Simulation summary

Task: estimate the GGA-PBEsol result for Co substituting for Cu at the (101)[010] symmetric tilt grain boundary in θ-CuAl2 (one solute atom per 0.92 nm²) (remark: not checked against measurements; a lower structure of the clean boundary exists).
Answer: Rice-Wang embrittlement energy per solute atom, signed negative for embrittlers and positive for cohesion enhancers, solute at its lowest-energy site on either fracture surface 0.20 eV

Task: estimate the GGA-PBEsol result for Ta at the Mo(110)/β-Si$_{3}$N$_{4}$(0001) coincidence interface (one solute per 1.05 nm² of interface, lattice-matched at 15:2 surface cells with a 19.5° twist, mismatch strain of 3.6% and 1.5% taken up by Si$_{3}$N$_{4}$) (remark: the same calculation in r2SCAN missed its lab check; an idealized interface, with no sites tried inside the Si3N4; includes a transfer of charge that parted faces wouldn't have).
Answer: ΔW$_{sep}$ per solute atom (Rice-Wang), solute on the Si$_{3}$N$_{4}$ fracture surface, negative for embrittlement 0.62 eV

Q: What does GGA-PBEsol give for Ru at the Mo/TiN coincidence phase boundary, (110) plane of Mo against the Ti-terminated (111) plane of TiN (one solute per 0.98 nm² of interface, lattice-matched at 14:13 surface cells with a 0.8° twist, mismatch strain of 0.2% and -2.7% taken up by TiN) (remark: the same calculation in r2SCAN missed its lab check; an idealized interface, with no sites tried inside the TiN)?
A: The free-surface minus interface segregation energy per solute atom (Rice-Wang, negative = embrittling), with the solute on the Mo fracture surface is 0.03 eV.

Task: estimate the RPBE result for Cl_W at the (114)[1$\bar{1}$0] symmetric tilt grain boundary in C11b WSi$_{2}$ (solute coverage of one atom per 0.82 nm²) (remark: not checked against measurements).
Answer: Rice-Wang embrittlement energy per solute atom, signed negative for embrittlers and positive for cohesion enhancers, solute at its lowest-energy site on either fracture surface -4.95 eV